crystal; space group; system; functional; remark; E_strain [meV per atom]; uniaxial stress (+ tensile, − compressive) [GPa]
Ba₂F₂OSe₂V₂; I4/mmm; under uniaxial strain of +1.5% in the [100] direction; SevenNet-0 (machine-learned potential); not the ground state; 0.917; 0.948
Mg4SSe3; Pm-3m; -0.8% uniaxial strain along [110]; optPBE-vdW; -; 0.466; -0.906